First-principles data

Within r²SCAN+rVV10, an isolated slab with 6 metal-atom layers built from bulk P21/c Hf0.5Zr0.5O2 in the (-111) orientation (Hf and Zr in alternate planes, with 2 H2O taken up on each face, doped with 2 Gd for Hf and 1 O vacancy per 44 Å² cell, dopants in the second cation layer at the face with the higher vacuum level before doping) (remark: not checked against measurements) is found to have an average effective coordination number (ECN) of gadolinium atoms of 7.0, a ⟨d_bond⟩ of Gd of 2.328 Å, an average atoms-in-molecules (AIM) charge on gadolinium of 2.12 e, a smallest gadolinium–gadolinium spacing of 3.69 Å, a minimum distance between Gd and the oxygen vacancy of 3.47 Å and a bond-vector change averaged over bonds far from the dopants of 0.06 Å.